AcAt3 (0001) in No. 176, 12.3 Å film
functional: SCAN+rVV10
remark: doubtful: it includes the strain energy of another functional's geometry
E_surf: 0.35 J/m2

Sr2Pd in I4/mcm, (101) surface, 10.1 Å film
functional: HSE12s
remark: doubtful: it includes the strain energy of another functional's geometry
E_surf: 0.44 J/m2

aluminum(III) oxide (Al2O3) in No. 15, (010) surface plane, 5.7 Å film
functional: optB86b-vdW
remark: doubtful: it includes the strain energy of another functional's geometry
E_surf: 1.84 J/m2
expt.: Al2O3 (phase not stated): mean surface energy 0.905 J/m² (polycrystal)

Pd2AsTe (010) in No. 14, 16.1 Å film
functional: PBEsol
E_surf: 0.81 J/m2

gallium aluminum phosphide (GaAl2P3) in No. 20, (110) surface plane, 15.5 Å film
functional: LDA
remark: doubtful: it includes the strain energy of another functional's geometry
E_surf: 1.66 J/m2

TiTa2Nb2 in C2/m, (100) surface, 6.7 Å film
functional: LDA
remark: doubtful: it includes the strain energy of another functional's geometry
E_surf: 3.13 J/m2

CaPt2AlSi in P4/nmm, (100) surface, 16.5 Å film
functional: HSE12
remark: doubtful: it includes the strain energy of another functional's geometry
E_surf: 1.11 J/m2

Sc2NiGa intermetallic in No. 123, (110) surface plane, 9.1 Å film
functional: PET-OMat-S (machine-learned potential)
E_surf: 1.19 J/m2

BaAu2BiSb in P4/nmm, (100) surface, 9.9 Å film
functional: PBEsol
E_surf: 0.58 J/m2

MgGa3 intermetallic in No. 221, (111) surface plane, 7.2 Å film
functional: r²SCAN
E_surf: 0.57 J/m2

molybdenum hemicarbide (Mo2C) in No. 166, (11-20) surface plane, 5.9 Å film
functional: HISS
remark: doubtful: it includes the strain energy of another functional's geometry
E_surf: 3.55 J/m2

MoRuAl intermetallic in No. 107, (110) surface plane, 6.2 Å film
functional: PET-OMat-S (machine-learned potential)
E_surf: 2.43 J/m2